Calculated properties

formula  method  nearest-neighbour C_ads–Ru_surf distance [Å]  r_max(C–C), adsorbate-internal bonds [Å]  maximum C-H bond length within the adsorbate [Å]
CHCCHCHCC adsorbed on the Ru (10-11) facet  rev-vdW-DF2  2.02  1.46  1.11